First-principles data

At the GGA-PBEsol level, Sc diffusion along the (11-22)[1-100] symmetric tilt grain boundary in hcp Ru (remark: the same calculation in r2SCAN missed its lab check) shows a migration energy of the Sc–vacancy pair on Ru sites along [1-100] of 2.80 eV and a migration energy of the Sc–vacancy pair on Ru sites along [11-2-3] of 2.18 eV.